DFT results

Within SevenNet-l3i5 (machine-learned potential), O₆TaTi₂ [P312] is found to have a formation enthalpy of -2.86 eV atom⁻¹. Within MACE-MPA-0+D3(BJ) (machine-learned potential), As₂BaHfO₈ [P-3m1] is found to have a formation enthalpy of -2.39 eV atom⁻¹. PbSi₂ [P3m1] was studied in PET-MAD-S 1.6 (machine-learned potential), where its formation enthalpy equals 0.35 eV atom⁻¹. Cd₅Mg₂O₇ [Imm2] was studied in GGA-PBEsol, where its formation enthalpy equals -1.49 eV atom⁻¹.